Simulation summary

the reaction [Te(HO2)(OH)3] + H2O2 ⇌ [Te(HO2)2(OH)2(H2O)] in aqueous solution (ligand, in any protonation state: peroxide) was studied in LC-ωPBE-D3(BJ)/SMD//B3LYP-D4 with no outer waters (remark: not checked against measurements, and ωB97M-V/SMD's mean absolute error on binding constants is 9.3 log units), where its log K value for the reaction at 25 °C equals -2.9.
the MoO2Cl2 adsorption complex on an isolated two-dimensional MoSe2 single layer (coverage 0.66 per nm², intact) was studied in HSE06-D3//r2SCAN+rVV10 (remark: not checked against measurements), where its adsorption energy (negative if bound) equals -0.75 eV.
A nitrogen atom occupying an oxygen lattice site paired with a sulfur atom occupying an oxygen lattice site in zincite (ZnO) (charge 0, spin 1/2, about Cs symmetry, nucleus: Zn with 3 O at 1.96 Å and 1 S at 2.29 Å, 5.22 Å from the atom with the most spin) was studied in DD-PBE0 on HSE06 geometries, where its zinc-67 nuclear quadrupole coupling constant (NQCC) equals 13.6 MHz and its site spin magnetisation (Voronoi-cell integration) equals 0.014 electrons.
An ordered monolayer of the carboxylic acid C19H38O2 (R-COOH → RCOO* + H*, R = octadecyl, H* on a surface anion) on pristine (010) surface of β-Ga2O3 was studied in rev-vdW-DF2 (remark: not checked against measurements; the uncoated surface has a lower, rebuilt form; a small difference, which magnifies errors), where its energy change per molecule added on taking the packing density from 1.46 to 2.91 per nm² (negative if energy is released) equals -3.5 eV and its energy change per molecule added on taking the packing density from 2.91 to 4.37 per nm² (negative if energy is released) equals -3.5 eV.
the gas-phase reaction between TaI5 and GeH3 yielding TaI4 and GeH3I by abstraction was studied in r2SCAN-D4//ωB97X-D3(BJ) (remark: the same calculation in ωB97M-V missed its lab check on transition metals' reaction enthalpies; strong spin-orbit coupling is left out), where its enthalpy change of the reaction at 298 K equals -96.5 kJ/mol.
An arsenic atom occupying a germanium lattice site in rutile GeO2 (charge 0, spin 1/2, about D2h symmetry, nucleus: O with 2 Ge at 1.87 Å and 1 As at 1.95 Å, 1.95 Å from the atom with the most spin, mean of 2 alike) was studied in HSE06 (remark: this charge is never the stable one), where its smallest-magnitude principal value of the ¹⁷O hyperfine tensor equals -104 MHz, its principal component of A(¹⁷O) with the second-largest magnitude equals -105 MHz, its principal component of A(¹⁷O) with the largest absolute value equals -138 MHz and its core correction A1c to the ¹⁷O Fermi-contact hyperfine coupling equals 7.02 MHz.
Within unimolecular rate theory on PBE0-D3(BJ), gaseous Al(Me-amd)(C2H5)2 (10 Pa in 100 Pa of N2, Me-amd: N,N'-dimethylacetamidinate) (remark: the same calculation in ωB97M-V missed its lab check on main-group rates) is found to have a log10(k_tot/s⁻¹) for one-step unimolecular decomposition at 400 °C of -2.2.
An O atom (bonded to 2 In, 1 Ga and 1 Zn at 1.99 to 2.30 Å) in amorphous In-Ga-Zn oxide (In:Ga:Zn = 3:2:1) (defect-free, quenched sample 3) was studied in HSE06 on r2SCAN geometries (remark: such values missed their lab check; a learned potential made the glass), where its C_Q(¹⁷O) equals 2.66 MHz.